First-principles data

Calculations on the reaction Mo(CO)6 → Mo(CO)5* + CO at a full inhibitor layer of butylphosphonic acid (bound by BuPO3H2 + OH* → PC4H10O3* + H2O; 3.4 per nm²), less one molecule per cell, on a-SiO$_2$ with an OH site density of 4.1 sites/nm² (1.45 nm² surface unit cell, gas-phase pressure of 10 Pa) with transition-state theory on rev-vdW-DF2//r²SCAN+rVV10 (remark: not checked against measurements; from a constrained structure, not a true saddle; one patch of a glass that a learned potential made; the slab has a lower form; with estimated vibrations) yield a log10(r$_{net}$ / s⁻¹) per site at 150 °C, competing reactions neglected of -22.1, a log10(r$_{net}$ / s⁻¹) per site at 250 °C, competing reactions neglected of -17.9 and a log10(r$_{net}$ / s⁻¹) per site at 350 °C, competing reactions neglected of -15.1.

With optB88-vdW//rev-vdW-DF2, we obtain for the reaction CH2CH* → CH2* + CH* on Si-terminated TiSi(210) (axes b < c < a) (remark: the same calculation in rev-vdW-DF2 missed its lab check) an activation barrier relative to the adsorbed reactant of 1.51 eV.

Calculations on an O atom (bonded to 4 Zn at 1.90 to 2.02 Å) in amorphous Ga-Zn oxide (Ga:Zn = 1:5) (defect-free, quenched sample 1) with DFT (r2SCAN) (remark: such values missed their lab check; a learned potential made the glass) yield a ¹⁷O quadrupole coupling C_Q (eQV_zz/h) of 1.59 MHz and an EFG tensor asymmetry of 0.83.

Calculations on an O atom (bonded to 1 In and 2 Zn; 3.31 Å from the defect) at an O vacancy (charge +2; the missing O was bonded to 2 Ga and 2 Zn; nearest metals Zn at 2.1 Å, Ga at 2.3 Å, Ga at 2.4 Å, Zn at 2.4 Å and Ga at 2.9 Å) in InGaZnO$_4$ in a low-density amorphous state at 5.53 g/cm³ with HSE06 on r²SCAN geometries (remark: such values missed their lab check; a learned potential made the glass) yield a ¹⁷O quadrupole coupling C_Q (eQV_zz/h) of 5.60 MHz.

With B2GP-PLYP-D3(BJ)//ωB97X-D3(BJ), we obtain for the gas-phase dissociative electron attachment e⁻ + c-C5F8 → C5F7 (SMILES F[C]1C(F)=C(F)C(F)(F)C1(F)F) + F⁻ (parent molecule: octafluorocyclopentene) (remark: not checked against measurements) a thermodynamic energy threshold E$_{thr}$ at 0 K of 1.13 eV.

With rev-vdW-DF2//r²SCAN+rVV10, we obtain for TiCl$_4$ on bare tetragonal rutile SnO$_2$(110) (coverage 0.78 per nm², reacted: split into TiCl3 (on O and Sn) and Cl (on Sn), 1 Ti-Cl bond opened) (remark: not checked against measurements; depends on the slab's thickness; other products may be lower) a reaction energy for chemisorption from the gas, with reaction at the surface (negative = exothermic) of -3.04 eV.

Calculations on an O atom (of a hydroxyl; neighbours In at 2.19 Å (which has 6 O), In at 2.19 Å (7 O), In at 2.40 Å (6 O); H at 0.971 Å; 0.97 Å from the defect) at interstitial H (charge -1; as a hydroxyl; nearest metals Ga at 2.4 Å, In at 2.4 Å, Zn at 2.6 Å, In at 2.8 Å and In at 3.1 Å) in amorphous 10:1:1 indium-gallium-zinc oxide with LAK ΔSCF on r²SCAN geometries (remark: a learned potential made the glass; metals trap two of the electrons, and in HSE06 such forms are almost never as stable as charge +1; includes a lasting rearrangement of the glass; without the cell's charged background, about 0.2 eV higher per unit of positive charge) yield an O 1s chemical shift in binding energy, referenced to the average of all O sites in the defect-free film of 1.43 eV.

With rev-vdW-DF2, we obtain for CH$_3$CH(CH$_3$)NCH$_2$* → CH$_3$CH(CH$_3$)NCH* + H* on Ni/Si-terminated NiSi(111) (remark: not checked against measurements) a reaction energy for separately adsorbed reactants and products of 0.11 eV.

With r²SCAN with half a core hole, we obtain for an O atom (of a hydroxyl; neighbours In at 2.16 Å (which has 6 O), In at 2.31 Å (6 O); H at 0.969 Å; 0.97 Å from the defect) at interstitial H (charge +1; as a hydroxyl; nearest metals In at 2.6 Å, In at 2.7 Å, Zn at 2.7 Å, Zn at 2.8 Å and Zn at 3.0 Å) in amorphous 2:1:2 indium-gallium-zinc oxide (1 eV broadening, energies calibrated against the measured ZnO peak) (remark: such values missed their lab check; a learned potential made the glass) a leading-edge position of the O K-edge XAS at σ$_{abs}$ = 0.25 Mb of 533.13 eV, a center of gravity of the O K-edge absorption from 528 to 548 eV of 539.65 eV, an energy of the 1st of 3 peaks in the oxygen K-edge X-ray absorption spectrum of 535.3 eV, a hν at the 2nd of 3 O K-edge absorption maxima of 537.9 eV and a photon energy at the 3rd of 3 O K-edge absorption maxima of 542.1 eV.

Calculations on gaseous MoBr3 with PBE0-D3(BJ) yield a r(Mo-Br) between the central atom and the ligand of 2.381 Å, a q$_{IAO}$ of the central Mo of 0.90 e and a QTAIM atomic charge q(Mo) at the central atom of 1.39 e.

Calculations on the Σ99 (771)[1-10] symmetric tilt grain boundary in diamond-cubic Si with hybrid DFT (HSE06) (remark: from thin grains and few k-points, so it can be tenths of an eV off; a lower structure may exist; may depend on the cell's size) yield a calculated E$_{gap}$ of 1.01 eV, a highest occupied level relative to the bulk VBM of 0.03 eV and a lowest empty level relative to the bulk CBM of -0.10 eV.

With DFT (r2SCAN), we obtain for Pca2₁ Hf$_{0.5}$Zr$_{0.5}$O$_2$ with 6.25% Ti on the cation sites (ε = -3% (biaxial), (001) film, Hf$_{15}$Zr$_{15}$Ti$_2$O$_{64}$ SQS supercell, uniform P reversal, spacer and polar layers trading places) (remark: the same calculation in r2SCAN+rVV10 missed its lab check; real films switch at far lower fields) a forward intrinsic coercive field (maximum-slope estimate from the switching path) of 16.4 MV/cm and a backward intrinsic coercive field (maximum-slope estimate from the switching path) of 16.6 MV/cm.

With ωB97M(2)//PBE0-D3(BJ), we obtain for the gas-phase reaction MoOBr2 → MoOBr + Br (remark: not checked against measurements) a reaction enthalpy at 298 K of 372.1 kJ/mol.

With r²SCAN+rVV10, we obtain for a gain peak (mostly the Si-H stretch of SiH3 bonded to Si) in the infrared difference spectrum (after less before, reacting groups only, field normal to the surface, 20 cm-1 line width) of the step Si2H6(g) → Si2H5* + H* (at two bonded surface atoms (bare Ge and bare Ge)) on Ge(110) slab with H atoms on the remaining surface sites (cell area 1.4 nm²) (remark: the product may have lower forms) a harmonic frequency ω of 2196 cm-1.

With r²SCAN+rVV10, we obtain for a shorted capacitor of tetragonal (P4mm) KNbO3 (001) between SrO-ended SrNbO3(001) electrodes (17 cation planes thick, ending in NbO2, cubic perovskite SrNbO3 strained to fit the film, abrupt single-domain model, planes counted from the interface that the polarization points away from) (remark: not checked against measurements) a LDOS at E$_F$ (cation plane 7) of 0.48 per eV per cation, a LDOS at E$_F$ (cation plane 8) of 0.0080 per eV per cation, a LDOS at E$_F$ (cation plane 9) of 0.76 per eV per cation, a LDOS at E$_F$ (cation plane 10) of 0.011 per eV per cation, a LDOS at E$_F$ (cation plane 11) of 0.97 per eV per cation and a LDOS at E$_F$ (cation plane 12) of 0.012 per eV per cation.

Calculations on cation-deficient rocksalt ZnO with 4.17% In and 2.08% compensating vacancies on the cation sublattice (σ = 0, single SQS configuration, Zn$_{45}$In$_2$O$_{48}$) with r²SCAN+rVV10 yield a mean In charge state from Bader partitioning, positive for electron loss of 1.93 e, a mean Zn charge state from Bader partitioning, positive for electron loss of 1.34 e and a mean O charge state from Bader partitioning, positive for electron loss of -1.33 e.